Calculated properties

r2SCAN+SOC gives the (001) surface of MgHfSb (space group P4/nmm) (14.7 Å film) a surface energy of 0.6 J/m2.
r2SCAN+rVV10 gives the (100) surface plane of Mg<sub>4</sub>PdAl (space group I422) (13.4 Å film) (remark: doubtful: it includes the strain energy of another functional's geometry) a surface energy of 1.1 J/m2.
PBEsol predicts that the (110) surface plane of Mg<sub>3</sub>Y<sub>2</sub> (space group P4/mmm) (5.3 Å film) has a surface energy of 0.9 J/m2.
vdW-DF3-opt2 gives the (100) surface plane of CsK<sub>2</sub>CdF<sub>5</sub> (space group Immm) (8.7 Å film) (remark: doubtful: it includes the strain energy of another functional's geometry) a surface energy of 0.4 J/m2.
PBEsol gives the (100) surface of Cs2MgI4 (space group I4/mmm) (5.8 Å film) a surface energy of 0.1 J/m2.
r2SCAN predicts that the (100) surface of CdZnO2 (space group Pna21) (8.8 Å film) has a surface energy of 1.0 J/m2.
r2SCAN gives the (100) surface plane of CrRu<sub>3</sub> (space group Imm2) (6.7 Å film) (remark: doubtful: the cells may be in different spin or electronic states, so their differences needn't come from the stated change) a surface energy of 2.9 J/m2.
PET-OMat-S (machine-learned potential) gives the (10-10) surface plane of Sr<sub>2</sub>MgS<sub>3</sub> (space group P-3m1) (7.0 Å film) a surface energy of 0.7 J/m2.
r2SCAN gives the (010) surface plane of CuTiGe (space group Pnma) (5.7 Å film) a surface energy of 1.9 J/m2.
r2SCAN predicts that the (010) surface plane of Bi<sub>2</sub>InSbTe<sub>6</sub> (space group Imm2) (6.3 Å film) (remark: doubtful: it includes the strain energy of another functional's geometry) has a surface energy of 0.1 J/m2.
PET-MAD-S 1.6 (machine-learned potential) predicts that the (11-20) surface of Sc2SbTe (space group R-3m) (8.2 Å film) has a surface energy of 0.9 J/m2.
r2SCAN+SOC gives the (100) surface plane of Rh<sub>2</sub>Ge (space group Pnma) (5.4 Å film) (remark: doubtful: it includes the strain energy of another functional's geometry) a surface energy of 1.8 J/m2.
HSE12s gives the (100) surface plane of Fe<sub>3</sub>Pt<sub>4</sub>Ni<sub>2</sub> (space group C2/m) (7.8 Å film) (remark: doubtful: it includes the strain energy of another functional's geometry) a surface energy of 1.7 J/m2.
r2SCAN predicts that the (10-10) surface of TiCoAl (space group P-62m) (8.0 Å film) has a surface energy of 2.3 J/m2.
r2SCAN+D3(BJ) predicts that the (010) surface plane of Bi<sub>2</sub>InO<sub>4</sub>F (space group C2/m) (5.1 Å film) has a surface energy of 1.4 J/m2.
r2SCAN+SOC predicts that the (11-20) surface plane of Y<sub>2</sub>PTe (space group R-3m) (6.1 Å film) (remark: doubtful: it includes the strain energy of another functional's geometry) has a surface energy of 1.2 J/m2.